r²SCAN run on Ti2MgO4 (space group Cmcm, #63) finished: ρ_calc = 4.48 g cm⁻³, energy above the lowest-energy combination of other phases = 48 meV per atom, cohesive energy Ec = 6.27 eV per atom, electronic density of states at the Fermi level N(EF) = 0.33 per eV per atom; vs experimental value: Ti2MgO4 (spinel, Fd-3m): density 4.05 g/cm³ (pycnometry)
r²SCAN run on TaCsTe3 (space group Cmc21, #36) finished: ρ_calc = 6.20 g cm⁻³, energy above the lowest-energy combination of other phases = -81 meV per atom, electronic density of states at the Fermi level N(EF) = 0.26 per eV per atom
r²SCAN run on SnAgSc (space group F-43m, #216) finished: ρ_calc = 6.21 g cm⁻³, cohesive energy Ec = 3.70 eV per atom
r²SCAN run on RhSn4 (space group P3121) finished: ρ_calc = 8.23 g cm⁻³, energy above the lowest-energy combination of other phases = 25 meV per atom, cohesive energy Ec = 3.92 eV per atom, electronic density of states at the Fermi level N(EF) = 0.35 per eV per atom